| Crystal | Space group | System | observed | Theory | Remark | Result |
|---|---|---|---|---|---|---|
| LaPdAuIn | R3m | - | - | PBEsol | - | mean atomic volume 22.3 Å3/atom |
| Ag2 Sn1 Y2(100) | No. 127 | 7.6 Å slab | - | PBEsol | - | work function Φ 3.37 eV |
| Mg3La3AuIn2 | P-62m | - | - | PBEsol | - | compression modulus 52 GPa |
| Ge3 Si1 | No. 11 | - | - | r²SCAN | - | calculated largest Eg near the Fermi energy 0.273 eV; calculated energy gap between occupied and unoccupied states 0.273 eV |
| Ca1 Si1 Zn1 | No. 194 | Cu_{Zn}, on 1 of 8 sublattice sites | - | r²SCAN | - | a 4.171 Å; unit cell dimension c 8.337 Å; mean dopant–neighbour distance over the 3 closest atoms 2.360 Å; ΔV/V (per-atom volumes) -0.526 % |
| Cd2 Hg1 S3(100) | No. 36 | 12.4 Å slab | - | HSE06 | - | surface energy γ 0.35 J m-2 |
| Mg1 O4 Zn3 | - | (100) surface slab, ~11 Å thick | - | HSE12 | - | E_vac − E_CBM 2.65 eV |
| double perovskite Sr2AlTaO6 | Fm-3m | - | - | HSE06 | - | calculated largest Eg near the Fermi energy 5.245 eV; calculated energy gap between occupied and unoccupied states 5.245 eV |
| Ge1 Mg1 Pb1 Se4 Sn1 | No. 74 | - | - | r2SCAN-L | doubtful: it includes the strain energy of another functional's geometry | heat of formation -0.58 eV/atom |
| Cu5 Ni1 Pt4 | No. 12 | - | - | SevenNet-l3i5 (machine-learned potential) | - | compression modulus 173 GPa |
| Au1 Hf1 N1(100) | No. 139 | 3.9 Å slab | - | HSE06 | - | calculated band gap 1.17 eV |
| Cr3 Cu1 Te8 Ti1 | No. 160 | - | - | SevenNet-l3i5 (machine-learned potential) | - | transverse elastic wave velocity in the polycrystal 1.409 km s⁻¹; ΘD (elastic) 158.3 K |
| Mo3 Ta1(110) | No. 225 | 11.2 Å slab | - | EAM (force field) | - | surface energy γ 2.21 J m-2 |
| C1 Cd1 N2(10-10) | No. 166 | 5.1 Å slab | - | HISS | - | calculated Eg (direct) 0.270 eV |
| As1 Ca1 Mg2 Sb1(11-20) | No. 156 | 11.2 Å slab | - | r2SCAN+rVV10 | - | valence band maximum below the vacuum level 4.60 eV |
| Ag3 Cu1 Pb2 Te6 | No. 1 | - | - | HSE06 | - | average DOS within approximately ±0.4 eV of the Fermi level 0.257 states/eV per atom |
| Al2 Ni1 Ti1 | No. 63 | - | - | MACE-MPA-0 (machine-learned potential) | without LO-TO splitting | ω_max(Γ) 345 cm-1 |
| Al3 As2 Ga3 P4 | No. 115 | Cu_{i}^×, relative to the pure elements, supercell of 24 atoms | - | PET-OMat-S+D3(BJ) (machine-learned potential) | - | E_form 1.57 eV |
| Mn1 Pt3 Sb8(0001) | No. 148 | 3.7 Å slab | - | r²SCAN | not the ground state | magnetic moment 0.25 μB per atom |
| melilite-type Sr2CuSi2O7 | - | - | - | LDA | - | maximum local spin moment 0.582 Bohr magnetons |
| Ba2MgBiO6 | Fm-3m | Ca substituting for Mg, 1 in 4 | - | MVS | - | average DOS within approximately ±0.4 eV of the Fermi level 0.703 states/eV per atom |
| Hg3 S2 Se1(010) | No. 36 | 3.6 Å slab | - | HISS+SOC | - | valence band maximum below the vacuum level 6.12 eV |
| alpha-MoO3 | Pnma | Ag substituting for Mo, 12.5% Ag | undoped MoO3 (Pnma): optical gap 3.0 eV (optical absorption) | HSE06 | doubtful | calculated largest Eg near the Fermi energy 1.062 eV |
| In1 S3 Si1 | No. 162 | - | - | HSE06+D3 | - | a 6.188 Å; unit cell dimension c 6.702 Å; crystallographic density Dx 3.572 g/cm^3; average nearest-neighbour interatomic distance 2.235 Å; mean interatomic distance between indium and its 6 nearest neighbouring atoms 2.659 Å |